Task: estimate the DFT-PBEsol result for Rb2MnF6 (Fm-3m) (-1.6% biaxial strain in the (111) plane).
Answer: largest spin moment on one atom 2.690 μB, energy relative to the unstrained cell 1.497 meV/atom and mean in-plane stress, positive in tension -0.592 GPa